{"formula": "isolated neutral Zn–Se diatomic system", "case": "lowest-energy electronic solution found, interaction potential in units of the bare nucleus–nucleus Coulomb energy", "xc": "scalar-relativistic r²SCAN", "remark": "not checked against measurements", "screening function at r = 2 Å": -0.000154, "screening function at r = 2.2 Å": -0.000193}
{"formula": "clean Mo(110) surface", "case": "reaction Mo(NMe2)4 → C8H23MoN4* + H* (by C-H scission; Mo(NMe2)4 = tetrakis(dimethylamido)molybdenum) at a full inhibitor layer of acetic acid (bound by AcOH → C2H3O* + O* + ½ H2; 3.9 per nm²), A = 1.54 nm², P = 10 Pa", "xc": "transition-state theory on rev-vdW-DF2//r²SCAN+rVV10", "remark": "not checked against measurements; a product has no bond to the surface, and might desorb; an unconfirmed saddle; assumes that the H is carried off; the adsorbed precursor is ionized, so this holds only at about one per cell; with estimated vibrations", "log10 of the net turnover frequency in s⁻¹ at 150 °C, neglecting competing reactions": -7.2, "log10 of the net turnover frequency in s⁻¹ at 250 °C, neglecting competing reactions": -6.9, "log10 of the net turnover frequency in s⁻¹ at 350 °C, neglecting competing reactions": -6.6}
{"formula": "the aqueous cleavage of the Si-N bond of Si(NHSiH3)2F-NHSiH3 (a cluster model of silicon nitride) by NH2OH (by its O)", "case": "3 further explicit waters, etchant at 1 mol/L, associative path", "xc": "PBE0-D3(BJ)/SMD//B3LYP-D4", "remark": "this method missed its lab check; ωB97M-V's Si-N barriers are far below those from measured etch rates", "Gibbs energy of activation at 25 °C taken as the largest increase from the reactants or any preceding minimum [kJ mol⁻¹]": 64.1, "log10 of the reaction rate per bond in 1/s from the Eyring equation at 25 °C with 1 M etchant": 1.6}
{"formula": "amorphous Al2O3 with 7.2 OH per nm²", "case": "reaction O-H* + MoO2Br2 → O-MoO2Br* + HBr at a full inhibitor layer of (dimethylamino)trimethylsilane (bound by SiMe3(NMe2) + H* → SiC3H9* + C2H7N; 2.7 per nm²), less one molecule per cell,, 1.11 nm² cell, gas at 10 Pa", "xc": "transition-state theory on ωB97M-V//r²SCAN+rVV10", "remark": "not checked against measurements; one patch of a glass that a learned potential made; the slab has a lower form; with estimated vibrations", "Arrhenius activation energy at 400 °C, relative to the adsorbed state [eV]": 0.76, "decadic logarithm of the rate coefficient in s⁻¹ for reaction out of the adsorbed state at 400 °C": 7.5, "log10(k_rev/s⁻¹) at 400 °C": 11.4, "Arrhenius activation energy for product desorption into the gas phase at 400 °C [eV]": 0.35, "base-10 logarithm of the product desorption rate constant in s⁻¹ at 400 °C": 12.2, "log10 of the reactive sticking probability at 400 °C": -0.1}
{"formula": "the gas-phase dissociative electron attachment e⁻ + MgEtCl → MgCl⁻ + C2H5", "xc": "ωB97M-V//ωB97X-D3(BJ)", "remark": "not checked against measurements", "Eth (thermochemical, 0 K) [eV]": 0.87}
{"formula": "gas-phase dissociative ionization e⁻ + Mo(NMe2)4 → Mo(NMe2)3⁺ + NMe2 + 2 e⁻", "xc": "PBE0-D3(BJ)//ωB97X-D3(BJ)", "remark": "not checked against measurements; a ground state's spin is unsure", "Eth (thermochemical, 0 K) [eV]": 8.43}
{"formula": "amorphous In-Ga-O with In:Ga = 1:1", "case": "Ga atom (bonded to 5 O at 1.88 to 2.09 Å) (the higher in coupling of 2 such), defect-free, melt-quenched sample 1", "xc": "LAK on r²SCAN geometries", "remark": "such values missed their lab check; a learned potential made the glass", "⁷¹Ga quadrupole coupling C_Q (eQV_zz/h) [MHz]": -8.1}
{"formula": "reaction Co(tmeda)Cl2* → Co(CH3N(CH2)CH2CH2N(CH3)CH3)Cl2* + H* on Al/Co-terminated CoAl(110)", "case": "tmeda: tetramethylethylenediamine", "xc": "optB88-vdW//rev-vdW-DF2", "remark": "the same calculation in rev-vdW-DF2 missed its lab check", "activation energy from the adsorbed reactant [eV]": 0.75, "saddle-point energy with respect to the gaseous reactant [eV]": -1.29}
{"formula": "CH2CHCH(a) → CHCHCH(a) + H(a) on NiSi(111)-Ni/Si", "xc": "harmonic transition-state theory on RPBE//rev-vdW-DF2", "log10 of the forward rate constant in s⁻¹ at 200 °C": 5.1, "log10 of the forward rate constant in s⁻¹ at 300 °C": 6.5, "log10 of the forward rate constant in s⁻¹ at 400 °C": 7.5, "log10 kb (s⁻¹ per site, unit coverages) at 300 °C": 2.9}
{"formula": "clean Ru(0001) surface", "case": "reaction Ru(chd)(CO)3 → Ru(chd)(CO)2* + CO* (Ru(chd)(CO)3 = tricarbonyl(1,3-cyclohexadiene)ruthenium) at a full inhibitor layer of butanal (bound by butanal → C4H7O* + ½ H2; 3.8 per nm²), less one molecule per cell,, A = 1.57 nm², P = 10 Pa", "xc": "transition-state theory on r²SCAN+rVV10", "remark": "not checked against measurements; from a constrained structure, not a true saddle; the inhibitors move aside, over an unknown barrier; the rate leaves out the wait in a deeper state, so may be far too fast; the top may be a constrained point on the way into the layer; with estimated vibrations", "log10 of the net turnover frequency in s⁻¹ at 150 °C, neglecting competing reactions": -0.7, "log10 of the net turnover frequency in s⁻¹ at 250 °C, neglecting competing reactions": -1.3, "log10 of the net turnover frequency in s⁻¹ at 350 °C, neglecting competing reactions": -1.6}
{"formula": "bare W(110)", "case": "(cyclopentadienyl)trimethoxohafnium adsorbed on a full inhibitor layer of bis(dimethylamino)dimethylsilane (bound by SiMe2(NMe2)2 → SiC4H12N* + C2H6N*; 1.3 per nm²), 1.48 nm² cell", "xc": "rev-vdW-DF2//r²SCAN+rVV10", "remark": "not checked against measurements", "molecular adsorption energy (negative if bound) [eV]": -0.53}
{"formula": "amorphous SiO2 with 4.1 OH per nm²", "case": "band of the N-C stretch of CH3 bonded to N (mixed with the C-C stretch of CH3 bonded to C; the lower in wavenumber of 2 such; 2 modes per cell) at the reacting site before the step O-H* + O-Hf(NEtMe)3* → (O)2Hf(NEtMe)2* + HNEtMe (earlier: Hf(NEtMe)4 binds at O-H and loses NEtMe as HNEtMe), 1.5 nm² cell", "xc": "r²SCAN+rVV10", "remark": "one small patch, and a learned potential made the glass", "bond length averaged over the stretching bonds [angstrom]": 1.459, "Cartesian interatomic force constant along the bond [eV/Å²]": 19.0, "relative contribution of the named vibration to the band [%]": 26}